First-principles data

When La4Pt3O8 in I4/mmm (at the lattice parameters of La4Ni3O8) is calculated with DFT-r2SCAN, the lowest ω_opt(Γ) (< 0 if imaginary) is -116.4 cm^-1.